Computed values

Formula; Symmetry; Functional; Remark; Result
Sc3InO2; Pmmn, no. 59; r²SCAN; -; bulk modulus 80 GPa
Y5IrIn2; Pnma; r²SCAN; -; "electrons per atom (filled shells, Y 4d) 2.0; band centre from the Fermi level (filled shells, Y 4d) -1.70 eV; electrons per atom (filled shells, Ir 5d) 8.1; band centre from the Fermi level (filled shells, Ir 5d) -2.78 eV; electrons per atom (filled shells, In 5s) 1.2; band centre from the Fermi level (filled shells, In 5s) -5.58 eV"
YMn4Ga4Al4; I4/mmm, no. 139; r²SCAN; -; "log moment slope with log volume 1.93; hydrostatic bulk modulus 76.5 GPa"
Mg3Zr5; Cmmm, no. 65; r²SCAN; -; states at the Fermi level per eV per atom of its element (Zr 4d) 1.33
PtAuSb4; P21/c; r²SCAN; -; mean interband ε2 from 800 to 2500 nm 22
BaSmTcN4; P2_1/m, no. 11; r²SCAN shifted to the HSE06 gap; 4f levels left out; "theoretical onset above band gap 0.37 eV; onset of direct absorption at 10 per μm 3.44 eV; direct absorption at 589 nm 0.00 per μm; efficiency of an ideal solar cell 0.5 μm thick by direct absorption 4.2 %"
Ag2In2Te3S; C2, no. 5; r²SCAN+rVV10; -; "bulk over shear modulus 3.27; longitudinal sound speed 3.30 km/s; transverse sound speed 1.54 km/s; mean sound speed 1.73 km/s; Debye temperature 164 K; minimum lattice thermal conductivity 0.36 W/(m K)"
RaPbTeO6; P312, no. 149; r²SCAN; -; distance to the next valence band 0.00 eV